First-principles data

Sr6SSe3Te2 [C2/m] by PET-OMAD-S+D3(BJ) (machine-learned potential) => elastic Debye temperature θD 253.0 K
AcSCl [F-43m], biaxially strained by -0.5% in the (111) plane by r2SCAN => theoretical Eg^dir 4.183 eV
ordered Ga0.8Al0.2P [I-4] by GFN1-xTB (tight binding) => V/N 22 Å3/atom
CuAu-I Ga0.5Al0.5As, at a pressure of 4 GPa by r2SCAN => volumetric strain -4.690 %
MgLiKTe2 [P3m1] by LAK => V/N 32 Å3/atom
Ti2Si5C7 [R3m] by PBEsol (remark: doubtful) => hole effective mass (harmonic mean over directions) 0.945 m_e
ordered Ba0.5Ca0.5Si2 [C2221] by HSE06 => longitudinal wave velocity of the polycrystalline aggregate 5.639 km s⁻¹, polycrystalline transverse sound velocity 3.182 km s⁻¹, elastic Debye temperature θD 368.7 K
antiperovskite InLa3O [Pm-3m] by WC => DOS within ~0.2 eV of EF 0.640 states/eV per atom
TiRhPtIn [I-4m2] by LDA => V/N 15 Å3/atom
La2Al2Se [R-3m] by LDA => DOS within ~0.2 eV of EF 0.390 states/eV per atom
MgZnO2 [R-3m] by PBEsol (remark: without LO-TO splitting) => highest-frequency Γ mode without LO–TO splitting 535 cm-1
ordered Ge0.5Si0.5C [P-6m2], -0.5% uniaxial deformation along [11-20] by HSE06+D3(BJ) => V/N 14 Å3/atom